r2SCAN+rVV10 predicts that the 119Sn Mössbauer spectrum of rhombohedral AgSn2Te4 (R-3m, No. 166) has an isomer shift against CaSnO3 or SnO2 (Sn) of 2.34 mm/s, a quadrupole splitting (Sn) of 0.02 mm/s, a field gradient Vzz (Sn) of -0.29 ×10²¹ V/m² and a field gradient's asymmetry (Sn) of 0.00.
r2SCAN+rVV10 predicts that the 119Sn Mössbauer spectrum of monoclinic Ba2Sn2As2P (C2/m, No. 12) has an isomer shift against CaSnO3 or SnO2 (Sn) of 2.32 mm/s, a quadrupole splitting (Sn) of -0.43 mm/s, a field gradient Vzz (Sn) of 4.93 ×10²¹ V/m² and a field gradient's asymmetry (Sn) of 0.52.
r2SCAN meta-GGA gives the 119Sn Mössbauer spectrum of monoclinic La2SnSi (P2_1/m, No. 11) an isomer shift against CaSnO3 or SnO2 (Sn) of 1.92 mm/s, a quadrupole splitting (Sn) of 1.44 mm/s, a field gradient Vzz (Sn) of -16.2 ×10²¹ V/m² and a field gradient's asymmetry (Sn) of 0.65.
r2SCAN meta-GGA predicts that the 119Sn Mössbauer spectrum of cubic Ba2ZnSn (Fm-3m, No. 225) has an isomer shift against CaSnO3 or SnO2 (Sn) of 2.05 mm/s and a quadrupole splitting (Sn) of 0.00 mm/s.
r2SCAN meta-GGA predicts that the 119Sn Mössbauer spectrum of CaAu4Zn2Sn (R-3m) has an isomer shift against CaSnO3 or SnO2 (Sn) of 2.36 mm/s, a quadrupole splitting (Sn) of -0.21 mm/s, a field gradient Vzz (Sn) of 2.59 ×10²¹ V/m² and a field gradient's asymmetry (Sn) of 0.00.
r2SCAN+rVV10 gives the 119Sn Mössbauer spectrum of monoclinic Cu2HgSnTe2S2 (C2, No. 5) an isomer shift against CaSnO3 or SnO2 (Sn) of 1.93 mm/s, a quadrupole splitting (Sn) of 0.31 mm/s, a field gradient Vzz (Sn) of -3.67 ×10²¹ V/m² and a field gradient's asymmetry (Sn) of 0.14.
r2SCAN meta-GGA predicts that the 119Sn Mössbauer spectrum of Nd2Zn5Sn (Cmcm) has an isomer shift against CaSnO3 or SnO2 (Sn) of 1.76 mm/s, a quadrupole splitting (Sn) of 0.48 mm/s, a field gradient Vzz (Sn) of -5.69 ×10²¹ V/m² and a field gradient's asymmetry (Sn) of 0.34.
r2SCAN meta-GGA predicts that the 119Sn Mössbauer spectrum of rhombohedral Bi2MnSnO6 (R3, No. 146) has an isomer shift against CaSnO3 or SnO2 (Sn) of 0.28 mm/s, a quadrupole splitting (Sn) of -0.29 mm/s, a field gradient Vzz (Sn) of 3.52 ×10²¹ V/m² and a field gradient's asymmetry (Sn) of 0.01.
r2SCAN meta-GGA predicts that the 119Sn Mössbauer spectrum of orthorhombic CuAu8Sn2 (Immm, No. 71) has an isomer shift against CaSnO3 or SnO2 (Sn) of 2.35 mm/s, a quadrupole splitting (Sn) of -0.50 mm/s, a field gradient Vzz (Sn) of 5.83 ×10²¹ V/m² and a field gradient's asymmetry (Sn) of 0.44.
r2SCAN meta-GGA predicts that the 119Sn Mössbauer spectrum of trigonal CaIn6Sn2 (P-3m1, No. 164) has an isomer shift against CaSnO3 or SnO2 (Sn) of 2.43 mm/s, a quadrupole splitting (Sn) of 0.37 mm/s, a field gradient Vzz (Sn) of -4.49 ×10²¹ V/m² and a field gradient's asymmetry (Sn) of 0.00.
r2SCAN meta-GGA gives the 119Sn Mössbauer spectrum of tetragonal ZrAuSn2 (P4/mmm, No. 123) an isomer shift against CaSnO3 or SnO2 (Sn) of 2.20 mm/s, a quadrupole splitting (Sn) of -1.68 mm/s, a field gradient Vzz (Sn) of 20.3 ×10²¹ V/m² and a field gradient's asymmetry (Sn) of 0.03.
r2SCAN meta-GGA gives the 119Sn Mössbauer spectrum of hexagonal Sc3CoIn3Sn2 (P-62m, No. 189) an isomer shift against CaSnO3 or SnO2 (Sn) of 1.76 mm/s, a quadrupole splitting (Sn) of 0.91 mm/s, a field gradient Vzz (Sn) of -11.0 ×10²¹ V/m² and a field gradient's asymmetry (Sn) of 0.00.
r2SCAN meta-GGA gives the 119Sn Mössbauer spectrum of triclinic CoSnF4 (P-1, No. 2) an isomer shift against CaSnO3 or SnO2 (Sn) of 3.83 mm/s, a quadrupole splitting (Sn) of 1.57 mm/s, a field gradient Vzz (Sn) of -18.7 ×10²¹ V/m² and a field gradient's asymmetry (Sn) of 0.28.
r2SCAN+rVV10 predicts that the 119Sn Mössbauer spectrum of CaSn2O3 (Pnma) has an isomer shift against CaSnO3 or SnO2 (Sn) of 2.50 mm/s, a quadrupole splitting (Sn) of 2.27 mm/s, a field gradient Vzz (Sn) of -27.0 ×10²¹ V/m² and a field gradient's asymmetry (Sn) of 0.31.
r2SCAN meta-GGA gives the 119Sn Mössbauer spectrum of CaSn2Ge (P4/mmm) an isomer shift against CaSnO3 or SnO2 (Sn) of 2.54 mm/s, a quadrupole splitting (Sn) of -1.08 mm/s, a field gradient Vzz (Sn) of 12.9 ×10²¹ V/m² and a field gradient's asymmetry (Sn) of 0.26.
r2SCAN meta-GGA gives the 119Sn Mössbauer spectrum of NiCu4Sn (Pmmn) an isomer shift against CaSnO3 or SnO2 (Sn) of 1.51 mm/s, a quadrupole splitting (Sn) of 0.53 mm/s, a field gradient Vzz (Sn) of -6.21 ×10²¹ V/m² and a field gradient's asymmetry (Sn) of 0.40.
r2SCAN meta-GGA gives the 119Sn Mössbauer spectrum of tetragonal CaRh2Sn (P4/mmm, No. 123) an isomer shift against CaSnO3 or SnO2 (Sn) of 1.46 mm/s, a quadrupole splitting (Sn) of -0.74 mm/s, a field gradient Vzz (Sn) of 8.96 ×10²¹ V/m² and a field gradient's asymmetry (Sn) of 0.00.
r2SCAN+rVV10 gives the 119Sn Mössbauer spectrum of monoclinic Sn2SiS4 (Cm, No. 8) an isomer shift against CaSnO3 or SnO2 (Sn) of 3.68 mm/s, a quadrupole splitting (Sn) of -0.58 mm/s, a field gradient Vzz (Sn) of 6.44 ×10²¹ V/m² and a field gradient's asymmetry (Sn) of 0.74.
r2SCAN meta-GGA predicts that the 119Sn Mössbauer spectrum of orthorhombic Ca3Al2Sn2 (Immm, No. 71) has an isomer shift against CaSnO3 or SnO2 (Sn) of 1.82 mm/s, a quadrupole splitting (Sn) of 0.28 mm/s, a field gradient Vzz (Sn) of -3.38 ×10²¹ V/m² and a field gradient's asymmetry (Sn) of 0.00.
r2SCAN meta-GGA predicts that the 119Sn Mössbauer spectrum of hexagonal Nb4SnB2P (P-6m2, No. 187) has an isomer shift against CaSnO3 or SnO2 (Sn) of 1.95 mm/s, a quadrupole splitting (Sn) of 2.30 mm/s, a field gradient Vzz (Sn) of -27.8 ×10²¹ V/m² and a field gradient's asymmetry (Sn) of 0.00.
r2SCAN meta-GGA predicts that the 119Sn Mössbauer spectrum of orthorhombic In2Ga4Sn (Cmmm, No. 65) has an isomer shift against CaSnO3 or SnO2 (Sn) of 2.85 mm/s, a quadrupole splitting (Sn) of -0.31 mm/s, a field gradient Vzz (Sn) of 3.61 ×10²¹ V/m² and a field gradient's asymmetry (Sn) of 0.53.
r2SCAN meta-GGA predicts that the 119Sn Mössbauer spectrum of tetragonal Ti5Al2Sn (I4/mmm, No. 139) has an isomer shift against CaSnO3 or SnO2 (Sn) of 1.48 mm/s, a quadrupole splitting (Sn) of -0.09 mm/s, a field gradient Vzz (Sn) of 1.03 ×10²¹ V/m² and a field gradient's asymmetry (Sn) of 0.00.
r2SCAN meta-GGA predicts that the 119Sn Mössbauer spectrum of Au5AlSn2 (C2/m) has an isomer shift against CaSnO3 or SnO2 (Sn) of 2.60 mm/s, a quadrupole splitting (Sn) of 0.66 mm/s, a field gradient Vzz (Sn) of -7.20 ×10²¹ V/m² and a field gradient's asymmetry (Sn) of 0.81.
r2SCAN meta-GGA gives the 119Sn Mössbauer spectrum of trigonal Rh3In2Sn (P-3m1, No. 164) an isomer shift against CaSnO3 or SnO2 (Sn) of 1.31 mm/s, a quadrupole splitting (Sn) of -0.15 mm/s, a field gradient Vzz (Sn) of 1.79 ×10²¹ V/m² and a field gradient's asymmetry (Sn) of 0.00.
r2SCAN meta-GGA gives the 119Sn Mössbauer spectrum of hexagonal PdCu6Sn (P-6m2, No. 187) an isomer shift against CaSnO3 or SnO2 (Sn) of 1.63 mm/s and a quadrupole splitting (Sn) of -0.05 mm/s.
r2SCAN meta-GGA gives the 119Sn Mössbauer spectrum of orthorhombic Rh3PdSn2 (Cmmm, No. 65) an isomer shift against CaSnO3 or SnO2 (Sn) of 1.38 mm/s, a quadrupole splitting (Sn) of 0.35 mm/s, a field gradient Vzz (Sn) of -4.24 ×10²¹ V/m² and a field gradient's asymmetry (Sn) of 0.02.
r2SCAN meta-GGA predicts that the 119Sn Mössbauer spectrum of rhombohedral Ba6SnNb4O18 (R-3m, No. 166) has an isomer shift against CaSnO3 or SnO2 (Sn) of 0.07 mm/s, a quadrupole splitting (Sn) of -0.07 mm/s, a field gradient Vzz (Sn) of 0.84 ×10²¹ V/m² and a field gradient's asymmetry (Sn) of 0.00.
r2SCAN+rVV10 gives the 119Sn Mössbauer spectrum of orthorhombic Cs2MnSnTe4 (Fddd, No. 70) an isomer shift against CaSnO3 or SnO2 (Sn) of 1.75 mm/s, a quadrupole splitting (Sn) of 0.03 mm/s, a field gradient Vzz (Sn) of -0.30 ×10²¹ V/m² and a field gradient's asymmetry (Sn) of 0.70.
r2SCAN meta-GGA gives the 119Sn Mössbauer spectrum of orthorhombic PdSnSe (Pca2_1, No. 29) an isomer shift against CaSnO3 or SnO2 (Sn) of 2.17 mm/s, a quadrupole splitting (Sn) of -1.10 mm/s, a field gradient Vzz (Sn) of 13.2 ×10²¹ V/m² and a field gradient's asymmetry (Sn) of 0.27.
r2SCAN meta-GGA predicts that the 119Sn Mössbauer spectrum of LaAu2InSn (P4/nmm) has an isomer shift against CaSnO3 or SnO2 (Sn) of 1.72 mm/s, a quadrupole splitting (Sn) of -0.26 mm/s, a field gradient Vzz (Sn) of 3.12 ×10²¹ V/m² and a field gradient's asymmetry (Sn) of 0.00.
r2SCAN+rVV10 predicts that the 119Sn Mössbauer spectrum of orthorhombic LaMgSnBi (Pmmm, No. 47) has an isomer shift against CaSnO3 or SnO2 (Sn) of 2.38 mm/s, a quadrupole splitting (Sn) of -1.82 mm/s, a field gradient Vzz (Sn) of 19.4 ×10²¹ V/m² and a field gradient's asymmetry (Sn) of 0.92.
r2SCAN+rVV10 predicts that the 119Sn Mössbauer spectrum of trigonal SnGeAsP (P3m1, No. 156) has an isomer shift against CaSnO3 or SnO2 (Sn) of 1.86 mm/s, a quadrupole splitting (Sn) of 0.05 mm/s, a field gradient Vzz (Sn) of -0.60 ×10²¹ V/m² and a field gradient's asymmetry (Sn) of 0.00.